Computed values

Q: What does r2SCAN+D3(BJ) give for ZrOTe (Cmc21)?
A: The a is 3.638 angstrom, the lattice constant b is 6.307 angstrom, the c lattice constant is 10.23 angstrom, the density is 6.644 g/cm³, the ⟨dNN⟩ is 2.407 angstrom and the average bond length from Te to its 16 closest atoms is 3.348 angstrom.

Q: What does HSE06 give for an Au substitutional on Ir (site 2 of 3) in WIr2Rh (Amm2) (1 in 16)?
A: The electronic DOS in a window of about ±0.4 eV centered on the Fermi energy is 0.477 states/eV per atom.

Task: estimate the HSE06 result for a (10-10)-oriented Cu2Si surface (P-62m) (21.9 Å film).
Answer: vacuum work function 4.71 eV

Q: What does PBEsol give for Cu substituting for Ni in YRh2NiB (P2/m) (1 in 6)?
A: The electronic DOS in a window of about ±0.4 eV centered on the Fermi energy is 0.287 states/eV per atom.

Task: estimate the r2SCAN+rVV10 result for Ta2TiNi3Al18 (C2).
Answer: calculated energy band gap 0.00 eV

Task: estimate the PBEsol result for Ga2Al2PSb3 (Pmm2).
Answer: E_form -0.17 eV/atom

Q: What does rev-vdW-DF2 give for Sn4Zn4Te3Se5 (Cmm2) (remark: doubtful: the k-mesh, or the interpolation on it, may be too coarse)?
A: The reflectance (589 nm) is 50.02 %, the n(589 nm) is 3.232 and the extinction coefficient at 589 nm is 2.821.

Task: estimate the LDA result for a (100)-oriented PdCuAsO surface (P4/nmm) (5.8 Å film) (remark: doubtful: it includes the strain energy of another functional's geometry).
Answer: γ_surf 1.09 J m⁻²

Q: What does HSE06 give for a Ge substitutional on Al in V-phase Sc2AlSi2 (1 in 6)?
A: The substitution energy E_sub is 1.02 eV.

Q: What does PBEsol give for an In substitutional on Zn in ilmenite-type ZnSiO3 (1 in 8)?
A: The substitution energy E_sub is 2.52 eV.

Task: estimate the PBEsol result for Ca2Mg3InZn8 (P-4m2).
Answer: CaMg2Zn4–CaIn2Zn4 mixing energy (I4/mmm endmembers as reference) -27.12 meV per atom

Q: What does r²SCAN give for a Rh substitutional on Ni in Ni2SiO4 spinel (1 in 16) (remark: doubtful)?
A: The net magnetic moment of the simulation cell (spin only) is 29 μB and the maximum spin magnetic moment on a single atom is 1.684 μB.

Q: What does LDA (VWN) give for a (110)-oriented HgTl surface (Pm-3m) (13.3 Å film)?
A: The electronic DOS in a window of about ±0.2 eV centered on the Fermi energy is 0.473 states/eV per atom.

Task: estimate the r²SCAN result for a Be substitutional on Pd in C11b Ti2Pd (1 in 9).
Answer: substitution energy E_sub 1.52 eV

Q: What does PBEsol give for Zr2Nb2Fe4AsP3 (Pm)?
A: The mean atomic volume is 13.3 Å3/atom.

Task: estimate the vdW-DF2 result for IrPt8 (I4/mmm) (remark: doubtful: it includes the strain energy of another functional's geometry).
Answer: E_form 0.22 eV/atom